Sc2Pt8As [P4/mmm], neutral Pt vacancy (VPt) (site 3 of 3), 33-atom cell, from the pure elements
functional: BEEF-vdW
remark: doubtful: it includes the strain energy of another functional's geometry
defect formation energy: 0.90 eV

tristrontium dibismuthide (Sr3Bi2) [R-3c], neutral Bi vacancy (VBi), 30-atom cell, Bi-rich
functional: MACE-MPA-0 (machine-learned potential)
defect formation energy: 2.63 eV

Ca3Pt2Rh2Ge4 [Immm], neutral Ca vacancy (VCa) (12-fold site), 33-atom cell
functional: HSE06
average DOS within approximately ±0.4 eV of the Fermi level: 0.316 states/eV per atom

FeIr2Rh [Pmm2], neutral Ir vacancy (next to 4 Fe, 6 Ir and 2 Rh), 32-atom cell
functional: r2SCAN
remark: not the ground state
average DOS within approximately ±0.4 eV of the Fermi level: 0.978 states/eV per atom
spin polarisation near the Fermi level: -0.70 %
net spin magnetisation per cell: 26.98 μB
largest local magnetic moment (spin contribution): 3.273 μB

K2Sn3Te5(100) slab [C2/m], 6.8 Å film
functional: HSE06
surface energy per unit area: 0.12 J/m2

W3Pd13 [Amm2], Nb at the W position (NbW) (next to 11 Pd and 1 W), 1 in 6
functional: PBEsol
substitution energy: -1.28 eV

AgAuAl2O4(11-20) slab [P-6m2], 7.2 Å film
functional: PBEsol
surface energy per unit area: 1.41 J/m2

CaSb2O4 [C2/m], sheet, 2 layers
functional: rVV10
ionization energy: 5.17 eV

CoNi2Zn [R-3m], (11-20) surface, 5.0 Å film
functional: HSE06
remark: doubtful: it includes the strain energy of another functional's geometry
surface energy per unit area: 1.31 J/m2

Ce2N2Se [P-3m1]
functional: r2SCAN
E_f: -1.90 eV per atom

Sc5CN4 [I4/m], neutral N vacancy (VN), 30-atom cell
functional: PBEsol
remark: doubtful: the average over energy may be far from the value at the Fermi level itself, and can even change the other way
average DOS within approximately ±0.4 eV of the Fermi level: 0.184 states/eV per atom

ordered Cs0.5Na0.5Mg0.75Cd0.25Sb [Cm]
functional: SevenNet-0 (machine-learned potential)
transverse acoustic velocity v_T in polycrystalline form: 1.496 km/s
θ_D from the mean sound velocity: 152.6 K

strontium thiogallate (SrGa2S4) [I422]
functional: HSE06
E_f: -1.27 eV per atom

ordered Cs0.4Li0.6I [C2/m], Te at the I position (TeI) (3-fold site), 20% Te
functional: EV93
net spin magnetisation per cell: 0.997 μB
largest local magnetic moment (spin contribution): 0.442 μB

TiFeCoGa [F-43m], (110) surface, 4.1 Å film
functional: PBEsol
average DOS within approximately ±0.2 eV of the Fermi level: 1.056 states/eV per atom
spin polarisation near the Fermi level: -56.78 %
largest local magnetic moment (spin contribution): 1.229 μB

Hf3ZrS7Se [P3m1], I substituting for S (site 1 of 7), 1 in 28
functional: LDA
remark: doubtful
net spin magnetisation per cell: 0.002 μB
largest local magnetic moment (spin contribution): 0.000 μB